PBEsol on HSE06 geometries predicts that the fluorine–iron complex (F_N–Fe_Ga) in wurtzite gallium mononitride in P6_3mc, #186 (charge +1, spin 2, about Cs symmetry, nucleus: Ga with 4 N at 1.94 to 1.96 Å, 2.88 Å from the atom with the most spin, mean of 2 alike) (remark: the isotropic part lacks core polarization) has an isotropic hyperfine parameter a(⁶⁹Ga) of 10.5 MHz and a dipolar hyperfine coupling T(⁶⁹Ga) (A∥ = A_iso + 2T) of 1.18 MHz. PBEsol on HSE06 geometries predicts that a technetium dopant on a gallium site in monoclinic gallia (charge +3, spin 1/2, on the Ga site with 4 O at a mean 1.84 Å, about Cs symmetry, nucleus: Ga with 4 O at 1.81 to 1.97 Å, 3.16 Å from the atom with the most spin, mean of 2 alike) (remark: the isotropic part lacks core polarization) has an isotropic hyperfine parameter a(⁶⁹Ga) of 54.8 MHz and a dipolar hyperfine coupling T(⁶⁹Ga) (A∥ = A_iso + 2T) of 5.02 MHz.